DFT results

Within r2SCAN meta-GGA, an O atom (bonded to 2 In and 2 Zn; 2.68 Å from the defect) at interstitial H (charge -1; as H on metal; nearest metals Zn at 1.7 Å, In at 1.8 Å, Zn at 2.8 Å, In at 2.8 Å and Ga at 2.9 Å) in a-InGaZnO4 (remark: such values missed their lab check; a learned potential made the glass; usually not the lowest form at this charge) is found to have a C_Q(¹⁷O) of 3.45 MHz and a quadrupolar asymmetry parameter η_Q of 0.07.